Computed values

crystal & system & functional & remark & infrared intensity (per cell, field normal to the surface) [km/mol] \\
\hline
(101)-oriented alpha-cristobalite SiO2 with 4.9 surface NH2 sites per nm² & band of the rock of CH3 bonded to C (mixed with the C-C stretch of CH3 bonded to C; the 2nd highest in wavenumber of 3 such; 3 modes per cell) at the reacting site after the step N-H* + Hf(NEtMe)4 → N-Hf(NEtMe)3* + HNEtMe, 1.6 nm² cell & r²SCAN+rVV10 & not checked against measurements; one of several forms of this termination; the product may have lower forms & 6.6 \\